Calculated properties

Within PET-OMat-S (machine-learned potential), monoclinic CoScSi₂Ti (C2/m) is found to have a minimum optical phonon frequency ω_min at the Γ point (imaginary modes negative) of 136.8 1/cm.
Within GGA-PBEsol, tetragonal Cs₂O₄U (I4/mmm) is found to have a formation energy of -2.66 eV atom⁻¹. In the lab, it shows a formation enthalpy of -1927.1 kJ/mol (powder, 298.15 K, from sulphate cycle, solution calorimetry).
tetragonal Cs₂F₅NaNbO (I4mm) (+1% strain along [110], no Poisson relaxation) was studied in PBEsol+DMFT, where its largest long-lived d-shell local moment in the paramagnetic state equals 0.977 μB and its maximum instantaneous local moment of a d shell equals 1.473 μB.
Within HSE06 hybrid DFT, hexagonal As₂Ba₃Sb (P6̄2m) ((101̄0) biaxial strain, ε_∥ = -3.6%, ε_⊥ = 0) (remark: doubtful: two programs disagree under PBEsol) is found to have a total energy per atom referenced to zero strain of 25.15 meV per atom.
Sr2HgAsSb (Cmc21) (-0.5% biaxial strain in the (001) plane) was studied in BEEF-vdW, where its calculated band-gap energy equals 0.00 eV.
Within PBEsol+DMFT, cubic NiPV₆ (Pm3̄) is found to have a largest long-lived d-shell local moment in the paramagnetic state of 0.338 μB, a maximum instantaneous local moment of a d shell of 1.887 μB and a quasiparticle mass enhancement 1/Z of 1.380.
Within vdW-DF-C09, tetragonal Bi₃O₂S₃ (I4/mmm) (pressure: 4 GPa) is found to have a calculated band-gap energy of 0.16 eV.
Within PET-OMat-S (machine-learned potential), NbNi2Si3 (R3m) is found to have a minimum optical phonon frequency ω_min at the Γ point (imaginary modes negative) of 109.8 1/cm.
rhombohedral AlAs₃In₃N (R3m) was studied in r2SCAN meta-GGA, where its unit-cell parameter a equals 4.037 Å, its length of lattice vector c equals 40.33 Å, its density equals 5.340 g/cm3 and its nearest-neighbor distance averaged over all atoms equals 2.425 Å.
Within HSE06 hybrid DFT, orthorhombic CaCuP (Amm2) is found to have a DOS within ~0.4 eV of E_F of 0.137 states/eV per atom.
Within r2SCAN+D3(BJ), triclinic C₆H₁₄AgN₄O₁₂ (P1̄) ((001)-plane biaxial strain: +1%) is found to have a volume per atom of 9.2 Å³ per atom.
Within GGA-PBEsol, trigonal C₂NZr₆ (P3̄1m) (remark: doubtful: the cell is unstable against strain in DFT) is found to have an arithmetic mean of the Voigt and Reuss shear moduli of 37.54 GPa, a Hill Young's modulus E_H of 102.6 GPa, a C11 of 286.4 GPa, a C12 of 42.55 GPa, a C13 of 65.01 GPa and a C33 of 241.4 GPa.